Within PBEsol on HSE06 geometries, the (Ge_La–Y_La) defect complex in hexagonal La2O3 (charge 0, spin 1/2, about Cs symmetry, nucleus: La with 7 O at 2.34 to 2.70 Å, 3.45 Å from the atom with the most spin, mean of 2 alike) (remark: this charge is never the stable one; the isotropic part lacks core polarization) is found to have a ¹³⁹La isotropic hyperfine coupling constant of 21.8 MHz and an axial component T of the ¹³⁹La A-tensor (A∥ = a_iso + 2T) of 0.85 MHz.